Calculated properties

Formula & Space group & System & Functional & Remark & Result \\
\hline
orthorhombic Y₄BSe₃ & Cmmm & - & HSE06 hybrid DFT & - & cell volume per atom 22.9 Å^3/atom \\
cubic MgRh₃B & Pm-3m & - & PBEsol+DMFT & - & largest long-lived d-shell local moment in the paramagnetic state 0.106 μB; maximum equal-time d-shell moment 1.194 μB \\
tetragonal Cu₄TlS₃ & P4/mmm & neutral S vacancy (8-fold site), calculated in a cell of 32 atoms & DFT (PBEsol) & - & density of states within about 0.4 eV of the Fermi energy 0.576 states/eV per atom \\
AuCu4Si & C2/m & neutral Si-on-Au antisite, 24-atom cell, from the pure elements & r2SCAN+SOC & doubtful: it includes the strain energy of another functional's geometry & E_form 0.15 eV \\
monoclinic ZrO2 & P21/c & Sb substituting for Zr, 1 in 16 & DFT (PBEsol) & - & net spin magnetization integrated over the cell 1 μB; maximum atom-resolved spin moment 0.180 μB \\
Co3CuN & Pm-3m & C substituting for N, 1 in 8 & HSE06 hybrid DFT & - & net spin magnetization integrated over the cell 43.89 μB; maximum atom-resolved spin moment 1.915 μB \\
orthorhombic Al₂NP(110) slab & Pmc2₁ & 9.0 Å thick & DFT-LDA & - & valence band maximum below the vacuum level 5.52 eV \\
monoclinic LaMnOTe₂ & C2/m & I at the Te position (3-fold site), 1 out of 12 & sX-LDA & not the ground state & net spin magnetization integrated over the cell 28.47 μB; maximum atom-resolved spin moment 4.664 μB \\